Calculated properties

At the PBEsol level, calcium magnesium cadmium oxide (CaMg2CdO4) in #65 shows a CBM effective mass of 0.29 m_e.